Calculated properties

## the aqueous cleavage of the Ge-H bond of Ge(GeH3)(OH)2-H (a cluster model of germanium) by HF2⁻, 3 further explicit waters, etchant at 1 mol/L, associative path
r2SCAN-D4/SMD//B3LYP-D4 results
remark: this method missed its lab check; ωB97M-V's barriers for Ge and SiGe are far above those from measured etch rates
Gibbs free energy of activation ΔG‡ at 25 °C for the greatest climb from the reactants or any previously reached minimum: 91.7 kJ mol⁻¹
per-bond log10 TST rate (rate in s⁻¹) for 1 M etchant at T = 25 °C: -3.3

## the aqueous cleavage of the Zr-O bond of ZrF3-OZr(OH)3 (a cluster model of ZrO2) by HF, 3 further explicit waters, etchant at 1 mol/L, an alternative to the lowest path found, a path on which the metal first binds the new group
r2SCAN-D4/SMD//B3LYP-D4 results
remark: this method missed its lab check; the metal has fewer neighbors than in many solids, so may react far more easily than its film; the metal may hold too few waters; ωB97M-V's barriers on metals are below measured ones; forms with a further bridge, which can be much lower, were left out
Gibbs free energy of activation ΔG‡ at 25 °C for the greatest climb from the reactants or any previously reached minimum: 53.2 kJ mol⁻¹

## aqueous-phase Si–Si bond scission by water (aided by NH₃) in the Si(OH)₃-SiH₃ cluster model of Si, 3 further explicit waters, etchant at 1 mol/L, associative path
PBE0-D3(BJ)/SMD//B3LYP-D4 results
remark: this method missed its lab check
Gibbs free energy of activation ΔG‡ at 25 °C for the greatest climb from the reactants or any previously reached minimum: 60.1 kJ mol⁻¹
per-bond log10 TST rate (rate in s⁻¹) for 1 M etchant at T = 25 °C: 2.3

## breaking of the Si-N bond by HF₂⁻(aq) in SiN_x modeled as the cluster Si(NHSiH₃)₃-NH₂, 3 further explicit waters, etchant at 1 mol/L, associative path
r2SCAN-D4/SMD//B3LYP-D4 results
remark: this method missed its lab check; ωB97M-V's Si-N barriers are far below those from measured etch rates
Gibbs free energy of activation ΔG‡ at 25 °C for the greatest climb from the reactants or any previously reached minimum: 29.9 kJ mol⁻¹
per-bond log10 TST rate (rate in s⁻¹) for 1 M etchant at T = 25 °C: 7.6

## breaking of the silicon-silicon bond in Si(SiH₃)₂(OH)-SiH₃ (a molecular model of silicon) by the HF₂⁻ ion in water, 3 further explicit waters, etchant at 1 mol/L, an alternative to the lowest path found, associative path
ωB97M-V/C-PCM//B3LYP-D4 results
remark: this method missed its lab check
Gibbs free energy of activation ΔG‡ at 25 °C for the greatest climb from the reactants or any previously reached minimum: 79.5 kJ mol⁻¹

## OH⁻-induced splitting of GaCl₂(H₂O)-SbH₂ (GaSb model cluster) at its Ga–Sb bond under aqueous conditions, 3 further explicit waters, etchant at 1 mol/L, hydrolysis
LC-ωPBE-D3(BJ)/SMD//B3LYP-D4 results
remark: this method missed its lab check; the metal has fewer neighbors than in many solids, so may react far more easily than its film; the metal may hold too few waters; ωB97M-V's barriers on metals are below measured ones
Gibbs free energy of activation ΔG‡ at 25 °C for the greatest climb from the reactants or any previously reached minimum: 165.2 kJ mol⁻¹
per-bond log10 TST rate (rate in s⁻¹) for 1 M etchant at T = 25 °C: -16.2

## Si–Si bond breaking by H₃PO₄ attack on Si(SiH₃)(OH)₂-SiH₃ in water (cluster model for Si), 3 further explicit waters, etchant at 1 mol/L, an alternative to the lowest path found, associative path
ωB97M-V/SMD//B3LYP-D4 results
remark: this method missed its lab check
Gibbs free energy of activation ΔG‡ at 25 °C for the greatest climb from the reactants or any previously reached minimum: 95.3 kJ mol⁻¹

## H₂PO₄⁻-induced splitting of Ga(OH)₂(H₂O)-OGa(OH)₂(H₂O) (Ga₂O₃ model cluster) at its Ga–O bond under aqueous conditions, 3 further explicit waters, etchant at 1 mol/L, an alternative to the lowest path found, a path on which the metal first binds the new group
PBE0-D3(BJ)/SMD//B3LYP-D4 results
remark: this method missed its lab check; the metal has fewer neighbors than in many solids, so may react far more easily than its film; the metal may hold too few waters; ωB97M-V's barriers on metals are below measured ones; forms with a further bridge, which can be much lower, were left out
Gibbs free energy of activation ΔG‡ at 25 °C for the greatest climb from the reactants or any previously reached minimum: 31.7 kJ mol⁻¹

## Si–O bond-breaking step in the wet etching of SiO₂ (modeled by the Si(OH)₃-OSi(OH)₃ cluster) by aqueous HO₂⁻ with retention of the etchant's O–O bond, 3 further explicit waters, etchant at 1 mol/L, associative path
ωB97M-V/SMD//B3LYP-D4 results
remark: this method missed its lab check
Gibbs free energy of activation ΔG‡ at 25 °C for the greatest climb from the reactants or any previously reached minimum: 58.7 kJ mol⁻¹
per-bond log10 TST rate (rate in s⁻¹) for 1 M etchant at T = 25 °C: 2.5
log10 of the dilute-limit bimolecular TST rate constant per bond in M⁻¹ s⁻¹ at 25 °C: 6.6

## aqueous etching reaction in which HF acts with H₃PO₄ to split the Si–N bond of Si(OH)₃-NH₂ (a model cluster for Si3N4), 3 further explicit waters, etchant at 1 mol/L, its parts already together, associative path
PBE0-D3(BJ)/SMD//B3LYP-D4 results
remark: this method missed its lab check; ωB97M-V's Si-N barriers are far below those from measured etch rates
Gibbs free energy of activation ΔG‡ at 25 °C for the greatest climb from the reactants or any previously reached minimum: 26.8 kJ mol⁻¹
log10 of the reaction rate per bond in 1/s from the Eyring equation at 25 °C with the preassociated etchant complex at 1 M: 8.1

## aqueous-phase acidic Si–F hydrolysis with H₃O⁺ in a SiH(SiH₃)₂–F cluster representing silicon after halogen etching, 3 further explicit waters, etchant at 1 mol/L, an alternative to the lowest path found, direct path with no adduct
PBE0-D3(BJ)/SMD//B3LYP-D4 results
remark: this method missed its lab check; rough, as a constrained structure stands in for a saddle; probably too high, as the hydronium must stay beside the bond
Gibbs free energy of activation ΔG‡ at 25 °C for the greatest climb from the reactants or any previously reached minimum: 94.5 kJ mol⁻¹

## the aqueous cleavage of the Si-Si bond of SiH3-SiH3 (a cluster model of silicon) by HF, 3 further explicit waters, etchant at 1 mol/L, associative path
ωB97M-V/SMD//B3LYP-D4 results
remark: this method missed its lab check
Gibbs free energy of activation ΔG‡ at 25 °C for the greatest climb from the reactants or any previously reached minimum: 108.3 kJ mol⁻¹
per-bond log10 TST rate (rate in s⁻¹) for 1 M etchant at T = 25 °C: -6.2
log10 of the dilute-limit bimolecular TST rate constant per bond in M⁻¹ s⁻¹ at 25 °C: -6.2